Computed values

According to HISS, In on Hf's site next to interstitial H in monoclinic HfO2 in P21/c (net spin 1 μB at charge +1 and 0 μB at charge 0) (remark: such barriers missed their lab check, and real ones can be far lower) has a classical activation energy for electron capture at charge +1, from the CC diagram of 2.36 eV.
At the DD-r2SCAN level, interstitial F in bixbyite In2O3 in Ia-3 (net spin 2 μB at charge +1 and 1 μB at charge 0) (remark: the same atoms are lower as another defect; the host also self-traps holes; from an extrapolated curve; such barriers missed their lab check, and real ones can be far lower) shows a classical hole-capture energy barrier from the crossing of the configuration-coordinate curves, initial charge 0 of 0.00 eV and a Marcus barrier height for hole trapping at the defect with charge 0 of 0.02 eV.
According to HSE06, Al on Ti's site in anatase TiO2 in I41/amd (net spin 1 μB at charge 0 and 0 μB at charge -1) (remark: the same atoms are lower as another defect; such barriers missed their lab check, and real ones can be far lower) has a classical activation energy for electron capture at charge 0, from the CC diagram of 0.30 eV.
At the DD-r2SCAN level, a Rh_Hf center in HfZrO4 in #7 (total spin moment of 1 μB in the -4 charge state and 0 μB in the -5 charge state, with a metastable structure in the -5 charge state) (remark: it has rearranged away from the named sites; one charge is never the lowest (negative U); such barriers missed their lab check, and real ones can be far lower) shows a classical activation energy for electron capture at charge -4, from the CC diagram of 0.05 eV and an electron capture barrier from Marcus theory (initial charge state -4) of 0.04 eV.
At the DD-r2SCAN level, N on Si's site next to Sn on Si's site in diamond cubic Si in Fd-3m (net spin 0 μB at charge +1 and 1 μB at charge 0) (remark: such barriers missed their lab check, and real ones can be far lower) shows a classical hole-capture energy barrier from the crossing of the configuration-coordinate curves, initial charge 0 of 0.09 eV.
At the HISS level, the Ti_Si–Be_Si center in 4H-SiC (hk configuration on Si sites, total magnetic moment 1 μ_B for q = -1 and 0 μ_B for q = -2) (remark: the carrier changes its orbital on the way; from an extrapolated curve; such barriers missed their lab check, and real ones can be far lower) shows a classical hole-capture energy barrier from the crossing of the configuration-coordinate curves, initial charge -2 of 0.23 eV.
According to DD-r2SCAN, Fe on Zr's site in monoclinic ZrO2 in P21/c (net spin 4 μB at charge 0 and 5 μB at charge -1) (remark: the spin is unsure; the host also self-traps holes; from an extrapolated curve; such barriers missed their lab check, and real ones can be far lower) has a classical hole-capture energy barrier from the crossing of the configuration-coordinate curves, initial charge -1 of 0.01 eV.
At the HSE06 level, the H_i–Sn_Zn center in ZnO (spin-polarized, total moment 1 μB at charge state +2 and 0 μB at charge state +1) (remark: one charge is never the lowest (negative U); the pair isn't bound at some charges; such barriers missed their lab check, and real ones can be far lower) shows a classical activation energy for electron capture at charge +2, from the CC diagram of 0.21 eV, an electron capture barrier from Marcus theory (initial charge state +2) of 0.17 eV, a classical hole-capture energy barrier from the crossing of the configuration-coordinate curves, initial charge +1 of 0.00 eV and a Marcus barrier height for hole trapping at the defect with charge +1 of 0.00 eV.
At the DD-r2SCAN level, a Se_O center in beta-Ga2O3 (3-fold Ga-coordinated O site, mean distance 1.91 Å, total magnetic moment 0 μB for q = +4 and 1 μB for q = +3, metastable configuration for q = +4) (remark: it has rearranged away from the named sites; a lower electronic state was found; one charge is never the lowest (negative U); an unsure charge correction; the carrier changes its orbital on the way; the host also self-traps holes; such barriers missed their lab check, and real ones can be far lower) shows a classical hole-capture energy barrier from the crossing of the configuration-coordinate curves, initial charge +3 of 0.04 eV and a Marcus barrier height for hole trapping at the defect with charge +3 of 0.01 eV.
At the HISS level, the O_i–W_In center in InGaZnO4 in #10 (cation-ordered structure, In site coordinated by 6 O, average distance 2.19 Å, total magnetic moment 0 μB for q = +1 and 1 μB for q = 0, metastable configuration for q = +1) (remark: such barriers missed their lab check, and real ones can be far lower) shows a classical activation energy for electron capture at charge +1, from the CC diagram of 0.01 eV, an electron capture barrier from Marcus theory (initial charge state +1) of 0.01 eV, a classical hole-capture energy barrier from the crossing of the configuration-coordinate curves, initial charge 0 of 1.12 eV and a Marcus barrier height for hole trapping at the defect with charge 0 of 0.90 eV.
At the HISS level, an Ag_Si center in alpha-quartz SiO2 in #154 (spin-polarized, total moment 1 μB at charge state 0 and 0 μB at charge state -1) (remark: a lower electronic state was found; one vibration describes it poorly; from an extrapolated curve; such barriers missed their lab check, and real ones can be far lower) shows a classical hole-capture energy barrier from the crossing of the configuration-coordinate curves, initial charge -1 of 1.02 eV.
According to HSE06, a Mn substitutional on Y in cubic yttria in Ia-3 (at the Y site with 6 O neighbors (average distance 2.28 Å), spin moment 3 μB in the +1 charge state and 4 μB in the 0 charge state) (remark: from an extrapolated curve; such barriers missed their lab check, and real ones can be far lower) has a classical activation energy for electron capture at charge +1, from the CC diagram of 1.03 eV.
At the HSE06 level, a Mg_B center in BN in #216 (spin-polarized, total moment 1 μB at charge state 0 and 0 μB at charge state -1) (remark: from an extrapolated curve; such barriers missed their lab check, and real ones can be far lower) shows a classical hole-capture energy barrier from the crossing of the configuration-coordinate curves, initial charge -1 of 0.07 eV and a Marcus barrier height for hole trapping at the defect with charge -1 of 0.03 eV.
According to HSE06, the O_i–P_Si center in beta-Si3N4 in #176 (spin-polarized, total moment 1 μB at charge state 0 and 0 μB at charge state -1) (remark: it has rearranged away from the named sites; such barriers missed their lab check, and real ones can be far lower) has a classical hole-capture energy barrier from the crossing of the configuration-coordinate curves, initial charge -1 of 0.22 eV and a Marcus barrier height for hole trapping at the defect with charge -1 of 0.14 eV.
According to HSE06, S on Ge's site next to a vacancy of Ge in diamond-cubic Ge in Fd-3m (net spin 0 μB at charge 0 and 1 μB at charge -1) (remark: the spin is unsure; depends on the cell's size; from an extrapolated curve; such barriers missed their lab check, and real ones can be far lower) has a classical activation energy for electron capture at charge 0, from the CC diagram of 0.40 eV.
According to HSE06, the V_C–O_C center in cubic diamond (C) (spin-polarized, total moment 0 μB at charge state +2 and 1 μB at charge state +1) (remark: may be a broken-symmetry spin state; such barriers missed their lab check, and real ones can be far lower) has a classical hole-capture energy barrier from the crossing of the configuration-coordinate curves, initial charge +1 of 0.09 eV and a Marcus barrier height for hole trapping at the defect with charge +1 of 0.08 eV.